Computed values

We ran DFT-PBEsol on ordered Cs0.75Na0.25F (Pm-3m, #221) (remark: doubtful: the cell and its end members may not have kept one structure) and found that its ΔE_mix vs. Fm-3m CsF and Fm-3m NaF is 129.1 meV per atom.